Calculated properties

gaseous Ni(MeCp) (name: (methylcyclopentadienyl)nickel) was studied in CCSD(T)//ωB97X-D3(BJ) (remark: not checked against measurements; a ground state's spin is unsure), where its EA_adiab equals 0.74 eV and its first VDE of the corresponding monoanion equals 0.93 eV.

Within HSE, N on O's site in amorphous In-Zn oxide (In:Zn = 2:1) (mean over 3 sites with 2 In + 2 Zn around the replaced O) (remark: a learned potential made the glass; not checked against measurements, and a related check on crystals missed; the RPA puts such levels lower in energy) is found to have an E$_c$ − ε(+1/-1) of 0.49 eV.